Calculated properties

CuPt-ordered GaSb0.5As0.5 was studied in HSE06 hybrid DFT (remark: without spin-orbit coupling), where its calculated energy gap equals 0.10 eV. Experiment gives GaSb0.5As0.5 (alloy, F-43m) a band gap of 0.81 eV.